Simulation summary

Task: estimate the r²SCAN+rVV10 result for triclinic C$_{18}$H$_{34}$N$_{4}$NiO$_{14}$ (space group P-1).
Answer: average electron effective mass 10.00 m₀

Task: estimate the r²SCAN+rVV10 result for cubic Rb$_{6}$BaI$_{8}$ (space group Fm-3m).
Answer: average electron effective mass 0.36 m₀

Task: estimate the r²SCAN+rVV10 result for Tl2AsCl5 (space group I4mm).
Answer: average electron effective mass 0.75 m₀

Q: What does r²SCAN+rVV10 give for orthorhombic La$_{2}$SeS$_{2}$ (space group Immm)?
A: The average electron effective mass is 0.78 m₀.

Task: estimate the r²SCAN result for FrRb2SiF7 (space group P4/mbm).
Answer: average electron effective mass 0.46 m₀

Task: estimate the r²SCAN+rVV10 result for brucite (MDH).
Answer: average electron effective mass 0.46 m₀

Task: estimate the r²SCAN+rVV10 result for monoclinic K$_{8}$O$_{3}$Br$_{2}$ (space group C2/m).
Answer: average electron effective mass 0.48 m₀

Q: What does r²SCAN give for orthorhombic ordered Ba$_{0.75}$Sr$_{0.25}$SnO$_{3}$ (space group Pmmm)?
A: The average electron effective mass is 0.21 m₀.

Q: What does r²SCAN give for Na2Li2IrO4 (space group C2/m)?
A: The average electron effective mass is 2.10 m₀.

Task: estimate the r²SCAN result for alpha-Y2Si2O7 (space group P-1).
Answer: average electron effective mass 0.72 m₀

Task: estimate the r²SCAN+U result for orthorhombic RbAlVF$_{6}$ (space group Imma).
Answer: average electron effective mass 0.55 m₀

Q: What does r²SCAN+rVV10 give for triclinic ScPSe$_{2}$S$_{2}$ (space group P-1)?
A: The average electron effective mass is 0.96 m₀.